First-principles data

bare, distorted (100) surface of cubic TaN, surface Ta atom (bonded to 5 N, and to N and Si of the adsorbate; 0.4 Å below the adsorbate-free surface's top heavy atom) beside reacted SiH3(NiPr2) (split into C6H16NSi (on N and Ta) and H (on Ta)), coverage 0.65 per nm²
functional: PBEsol ΔSCF on r2SCAN+rVV10 geometries
remark: its lab check passed, but had no case like this; the thin slab distorts; the surface is metastable, as it has a lower form; the slab is probably too thin, so it may be 0.4 eV off; its calibration, in a metal, may not carry over; other products may be lower
core-level Ta 4f7/2 binding energy (from the Fermi level, calibrated to one measured line): 23.80 eV